{"formula": "cubic Ta", "sg": "#229", "case": "cobalt replacing tantalum at the pure edge (1/2)⟨111⟩ dislocation, Burgers vector 1/2⟨111⟩, line along ⟨112⟩, glide plane (110), one defect per 8.0 Å of line", "xc": "PBEsol", "shortest bond length of Co at the dislocation core [Å]": 2.42, "q_Löwdin(Co) at the dislocation core [e]": 0.41, "distance of the lowest-energy site from the dislocation core centre [Å]": 0.9, "Voronoi excess volume of its most favourable core site before segregation [%]": -2.7}
{"formula": "MgZnO2(Pmc21):Mo_Mg 12.5%, 2.6×10²¹ cm⁻³", "case": "ordered alloy, periodic array of neutral dopants, at the undoped r2SCAN lattice, site symmetry 1, no spin-orbit coupling", "xc": "r2SCAN", "remark": "not checked against measurements; the host is distorted throughout the cell; another form is close in energy, and other methods may prefer it; one dopant per cell can't show mixed charge states", "ratio of free-carrier concentration in the host bands to dopant concentration": 0.00}
{"formula": "a-GaZnO (Ga:Zn = 5:1)", "case": "H atom (neighbours Zn at 1.71 Å (which has 4 O), Ga at 1.74 Å (4 O); nearest O at 2.37 and 2.50 Å) at interstitial H (charge -1; as H on metal; nearest metals Zn at 1.7 Å, Ga at 1.7 Å, Zn at 2.5 Å, Ga at 2.9 Å and Ga at 3.1 Å)", "xc": "LAK on r²SCAN geometries", "remark": "such values missed their lab check, which had only other elements; a learned potential made the glass; usually not the lowest form at this charge; the sign means little, as η is near 1", "electric quadrupole coupling constant C_Q of the ²H nucleus [MHz]": 0.045, "quadrupolar asymmetry parameter ηQ": 0.90}
{"formula": "gaseous TiF4", "case": "name: titanium tetrafluoride", "xc": "binary-encounter-Bethe (BEB) theory on G0W0 levels//ωB97X-D3(BJ)", "remark": "not checked against measurements", "total ionisation cross section σ_ion for 500 eV electrons [Å²]": 4.81, "total ionisation cross section σ_ion for 1000 eV electrons [Å²]": 3.08}